Simulation summary

Compound  Space group  System  Functional  Remark  Result  experiment
Cr5B3  I4/mcm  +1.5% biaxial strain in the (001) plane, other dimensions held  HISS  -  calculated band gap 0.00 eV  unstrained Cr5B3 (I4/mcm): band gap = 0 eV (metallic, no gap)
Ba<sub>2</sub>SnO<sub>2</sub>S<sub>2</sub>  #11  -  HSE06  -  calculated band gap 3.44 eV  -
Ce<sub>2</sub>PdIn<sub>8</sub>  #123  -3% [100] uniaxial strain  r²SCAN  -  net magnetization 0.19 Bohr magnetons per atom  -
Cd2Sn2STe3  Pmmm  -  PET-OMAD-S (machine-learned potential)  without LO-TO splitting  maximum zone-center phonon frequency (no LO-TO splitting) 160 cm⁻¹  -
TaRuCo<sub>2</sub>  #139  -0.8% (001) biaxial strain  PET-OMat-S (machine-learned potential)  -  atomic volume 12.9 Å³/atom  -
TiZrCr  #74  -  HSEsol  -  calculated band gap 0.00 eV  -
ZrTiCoSi2  I-4m2  -  PBEsol  -  formation energy from the elements -0.66 eV/atom  -
ScGeNO<sub>2</sub>  #24  keeping the ScHfNO<sub>2</sub> lattice  PBEsol  -  m<sub>e</sub>* 0.38 m_e  -